First-principles data

At the r2SCAN meta-GGA level, Mg2Ga6Ge in Immm shows an ε1 at 633 nm of -42 and an imaginary part of the dielectric constant at a wavelength of 633 nm of 29.
At the r2SCAN meta-GGA level, In2 Mg6 Sn1 in P42/mnm, tetragonal shows an ε1 at 633 nm of -33 and an imaginary part of the dielectric constant at a wavelength of 633 nm of 20.
At the r2SCAN meta-GGA level, Rh3SnB in R-3m shows an ε1 at 633 nm of 3.3 and an imaginary part of the dielectric constant at a wavelength of 633 nm of 33.
According to r2SCAN meta-GGA, ScNb5Ru6 in P2/m has an ε1 at 633 nm of 9.5 and an imaginary part of the dielectric constant at a wavelength of 633 nm of 28.
At the r2SCAN meta-GGA level, In2 Sn2 Y1 in Cmcm, orthorhombic shows an ε1 at 633 nm of -19 and an imaginary part of the dielectric constant at a wavelength of 633 nm of 25.
According to r2SCAN meta-GGA, Ag1 Mg3 Zn2 in P4/mmm, tetragonal has an ε1 at 633 nm of -30 and an imaginary part of the dielectric constant at a wavelength of 633 nm of 15.
At the r2SCAN meta-GGA level, Mg1 Ru2 Sn1 in P4/mmm, tetragonal shows an ε1 at 633 nm of 3.6 and an imaginary part of the dielectric constant at a wavelength of 633 nm of 8.1.
At the r2SCAN meta-GGA level, Ag4 Se1 Te2 in C2/m, monoclinic shows an ε1 at 633 nm of 5.4 and an imaginary part of the dielectric constant at a wavelength of 633 nm of 11.
At the r²SCAN+rVV10 level, Au2 Bi5 Sr4 in P2/m, monoclinic shows an ε1 at 633 nm of -5.1 and an imaginary part of the dielectric constant at a wavelength of 633 nm of 12.
At the r2SCAN meta-GGA level, La2 Ru2 Y3 in C2/m, monoclinic shows an ε1 at 633 nm of 1.1 and an imaginary part of the dielectric constant at a wavelength of 633 nm of 21.
According to r2SCAN meta-GGA, Pd4 Sb1 Zr1 in Cmmm, orthorhombic has an ε1 at 633 nm of 7.0 and an imaginary part of the dielectric constant at a wavelength of 633 nm of 21.
At the r2SCAN meta-GGA level, Lu2 Pt1 Si1 in Amm2, orthorhombic shows an ε1 at 633 nm of 2.0 and an imaginary part of the dielectric constant at a wavelength of 633 nm of 20.
At the r2SCAN meta-GGA level, V6FeCo in P4/mmm shows an ε1 at 633 nm of -7.4 and an imaginary part of the dielectric constant at a wavelength of 633 nm of 41.
At the r2SCAN meta-GGA level, Ga2 La1 Y1 in Amm2, orthorhombic shows an ε1 at 633 nm of 5.2 and an imaginary part of the dielectric constant at a wavelength of 633 nm of 19.
At the r2SCAN meta-GGA level, D03 Fe3Ni shows an ε1 at 633 nm of -6.2 and an imaginary part of the dielectric constant at a wavelength of 633 nm of 22.
At the r2SCAN meta-GGA level, Au4 Ba3 Ga4 in Immm, orthorhombic shows an ε1 at 633 nm of -8.1 and an imaginary part of the dielectric constant at a wavelength of 633 nm of 13.
According to r2SCAN meta-GGA, Cu2 Ga7 Y3 in R-3m, rhombohedral has an ε1 at 633 nm of 2.1 and an imaginary part of the dielectric constant at a wavelength of 633 nm of 35.
At the r2SCAN meta-GGA level, Hf2InN in R-3m shows an ε1 at 633 nm of 1.3 and an imaginary part of the dielectric constant at a wavelength of 633 nm of 25.
At the r2SCAN meta-GGA level, Al4 Ir1 Ni2 Pd1 in R-3m, rhombohedral shows an ε1 at 633 nm of -5.3 and an imaginary part of the dielectric constant at a wavelength of 633 nm of 7.7.
At the r2SCAN meta-GGA level, Au1 In4 Pd15 in P4/mmm, tetragonal shows an ε1 at 633 nm of -5.9 and an imaginary part of the dielectric constant at a wavelength of 633 nm of 21.
According to r2SCAN meta-GGA, Au5 Pt3 in Cmmm, orthorhombic has an ε1 at 633 nm of -8.8 and an imaginary part of the dielectric constant at a wavelength of 633 nm of 17.
At the r2SCAN meta-GGA level, Ca1 Ga3 Ni1 in I4mm, tetragonal shows an ε1 at 633 nm of -11 and an imaginary part of the dielectric constant at a wavelength of 633 nm of 15.
According to r2SCAN meta-GGA, La2Pd4Sb3P in P-4m2 has an ε1 at 633 nm of 3.0 and an imaginary part of the dielectric constant at a wavelength of 633 nm of 16.
At the r2SCAN meta-GGA level, In1 Mn1 Nb6 in Pm-3, cubic shows an ε1 at 633 nm of -7.5 and an imaginary part of the dielectric constant at a wavelength of 633 nm of 29.